Simulation summary

Ce<sub>6</sub>CrSi<sub>2</sub>S<sub>14</sub> [P1, no. 1] was studied in r2SCAN meta-GGA, where its volume equals 22.8 Å³/atom.
Within r2SCAN+rVV10, Ca3Cu2Ge2P4 [P-3m1] is found to have an interband ε2 (0.5 eV) of 1.5, an interband ε2 (0.75 eV) of 0.73, an interband ε2 (1 eV) of 1.0, an interband ε2 (1.25 eV) of 1.5, an interband ε2 (1.5 eV) of 1.8 and an interband ε2 (2 eV) of 5.2.